Computed values

1. low-density amorphous InGaZnO₄ (5.24 g/cm³), Ga atom (bonded to 4 O; 3.81 Å from the defect) at an O vacancy (charge +2; the missing O was bonded to 1 In, 1 Ga and 1 Zn; nearest metals In at 1.8 Å, Zn at 2.1 Å, Ga at 2.5 Å, Zn at 2.8 Å and Zn at 3.1 Å): HSE06 on r2SCAN geometries (remark: such values missed their lab check; a learned potential made the glass; includes a lasting rearrangement of the glass) ⁷¹Ga QCC (C_Q) 23.3 MHz